Crystal	System	Functional	Remark	Mean ΔE_r per molecule [eV]	Reaction energy of putting back the most weakly held molecule [eV]
a-HfO2 (6.7 OH/nm²)	full inhibitor layer of acetic acid (bound by AcOH + OH* → C2H3O2* + H2O), 1.19 nm² supercell, coverage of 6.7 molecules/nm²	optB88-vdW//r2SCAN+rVV10	r2SCAN+rVV10 missed its lab check on layers' densities and losses; one patch of a glass that a learned potential made	-0.37	-0.09
clean Ru(0001)	full inhibitor layer of 1,3-diisopropylimidazol-2-ylidene (bound by IiPr → C9H15N2* + ½ H2), 1.57 nm² supercell, coverage of 1.9 molecules/nm²	r2SCAN+rVV10	this method missed its lab check on layers' densities and losses	-2.22	-1.43
clean Cu(111)	full inhibitor layer of HCOOH (bound by HCOOH → CHO2* + ½ H2), 1.48 nm² supercell, coverage of 6.7 molecules/nm²	r2SCAN+rVV10	this method missed its lab check on layers' densities and losses	-0.83	-0.81
clean Mo(110)	full inhibitor layer of aniline (bound by aniline → C6H6N* + ½ H2), 1.54 nm² supercell, coverage of 2.6 molecules/nm²	RPBE//r2SCAN+rVV10	r2SCAN+rVV10 missed its lab check on layers' densities and losses	-0.65	-0.08
non-crystalline Si3N4 with 4.3 surface NH2 and 4.3 surface NH per square nanometer	full inhibitor layer of butylamine (bound by BuNH2 → C4H11N*), 1.16 nm² supercell, coverage of 1.7 molecules/nm²	HSE06-D3(BJ)//r2SCAN+rVV10	r2SCAN+rVV10 missed its lab check on layers' densities and losses; another form might fill its gaps; one patch of a glass that a learned potential made; sensitive to the site; the slab has a lower form	-0.80	-0.67
clean W(110)	full inhibitor layer of 3-hexyne (bound by hexyne → C6H9* + ½ H2), 1.48 nm² supercell, coverage of 3.4 molecules/nm²	RPBE//r2SCAN+rVV10	r2SCAN+rVV10 missed its lab check on layers' densities and losses	-1.57	-0.25
a-SiO2 (4.1 OH/nm²)	full inhibitor layer of methanesulfonic acid (bound by MeSO3H + OH* → CH3SO3* + H2O), 1.45 nm² supercell, coverage of 3.4 molecules/nm²	HSE06-D3(BJ)//r2SCAN+rVV10	r2SCAN+rVV10 missed its lab check on layers' densities and losses; one patch of a glass that a learned potential made; the slab has a lower form	-0.26	-0.17
hydroxylated ZrO2(-111) in the monoclinic phase, with 4.5 bridging OH/nm²	full inhibitor layer of 3-hexyne (bound by hexyne + H* → C6H11*), 1.33 nm² supercell, coverage of 3.0 molecules/nm²	rev-vdW-DF2//r2SCAN+rVV10	r2SCAN+rVV10 missed its lab check on layers' densities and losses; sensitive to the site; this layer may not form	-1.78	-1.83
amorphous Al2O3 with 7.2 OH per nm²	full inhibitor layer of butylsilane (bound by SiH3(nBu) + H* → SiC4H11* + H2), 1.11 nm² cell, 2.7 molecules per nm²	optB88-vdW//r2SCAN+rVV10	r2SCAN+rVV10 missed its lab check on layers' densities and losses; one patch of a glass that a learned potential made; sensitive to the site; the slab has a lower form	-1.59	-1.33
wurtzite-structure (B4) CoO(0001) with 5.7 bridging OH per nm², standing in for the native oxide of cobalt	full inhibitor layer of (dimethylamino)trimethylsilane (bound by SiMe3(NMe2) + H* → SiC3H9* + C2H7N), 1.40 nm² supercell, coverage of 2.8 molecules/nm²	optB88-vdW//r2SCAN+rVV10	r2SCAN+rVV10 missed its lab check on layers' densities and losses; this layer may not form; this method nearly closes the oxide's gap	-1.04	-1.27
clean Co(0001)	full inhibitor layer of acetylacetone (enol) (bound by Hacac → C5H7O2* + ½ H2), 1.47 nm² supercell, coverage of 2.7 molecules/nm²	r2SCAN+rVV10	this method missed its lab check on layers' densities and losses	-1.44	-1.10
amorphous InGaZnO4 with 6.9 OH per nm²	full inhibitor layer of (dimethylamino)trimethylsilane (bound by SiMe3(NMe2) + H* → SiC3H9* + C2H7N), 1.16 nm² cell, 3.4 molecules per nm²	optB88-vdW//r2SCAN+rVV10	r2SCAN+rVV10 missed its lab check on layers' densities and losses; one patch of a glass that a learned potential made; the slab has a lower form	-0.95	-0.62